Crystal  Symmetry  System  Functional  Work function [eV]  measured
Al5Ni2  R-3m  (11-20) face, 7.1 Å thick film  DFT (PBE)  4.26  -
C40 NbSi2  -  (0001) face, 10.9 Å thick film  r2SCAN meta-GGA  4.06  NbSi2 (P6222): work function 4.34 eV